Computed values

Task: estimate the SevenNet-l3i5 (machine-learned potential) result for In2Sc2Zr in I4/mmm.
Answer: wavenumber of the lowest-lying optical phonon at the Brillouin zone centre (negative if imaginary) 34.03 cm-1

Task: estimate the PET-OMAD-S+D3(BJ) (machine-learned potential) result for Na2TeBr4I2 in C2/m.
Answer: wavenumber of the lowest-lying optical phonon at the Brillouin zone centre (negative if imaginary) 24.91 cm-1